formula & symmetry & case & method & remark & result \\
\hline
HfO$_2$ & Pca2$_1$ & Ta dopant on a Hf site adjacent to an Y dopant on a Hf site, charge -1, spin 1/2, about C1 symmetry, nucleus: O with 3 Hf at 2.13 to 2.25 Å and 1 Ta at 2.14 Å, 2.14 Å from the atom with the most spin & r²SCAN on HSE06 geometries & the electron may be partly the host's own & N↑ − N↓ in the atom's Voronoi cell 0.039 electrons \\
diamond cubic Si & Fd-3m & Au on Si's site next to In on Si's site, charge +1, spin 1/2, about Cs symmetry, nucleus: Si with 4 Si at 2.35 to 2.36 Å, 3.76 Å from the atom with the most spin & r²SCAN on HSE06 geometries & - & N↑ − N↓ in the atom's Voronoi cell 0.021 electrons \\
wurtzite AlN & P6$_3$mc & Be dopant on an Al site adjacent to a Hf dopant on an Al site, charge -1, spin 1/2, about C1 symmetry, nucleus: Hf with 5 N at 2.00 to 2.74 Å, part of the defect and with the most spin & r²SCAN on HSE06 geometries & - & N↑ − N↓ in the atom's Voronoi cell 0.374 electrons \\
HfZrO$_4$ & Pc & C dopant on an O site adjacent to a Mg dopant on a Hf site, polar orthorhombic phase, Hf and Zr in alternate (001) planes, charge -1, spin 1/2, on the O site with 2 Hf and 1 Zr at a mean 2.11 Å, about C1 symmetry, nucleus: Hf with 6 O at 2.10 to 2.38 Å and 1 C at 2.21 Å, 2.21 Å from the atom with the most spin & hybrid DFT (HSE06) & - & N↑ − N↓ in the atom's Voronoi cell 0.050 electrons; atomic s spin population ρ$_s$ (PAW sphere) 0.003 electrons; l = 1 component of the spin population in the atom's PAW sphere 0.004 electrons; d-orbital spin population in the atom's PAW sphere 0.040 electrons \\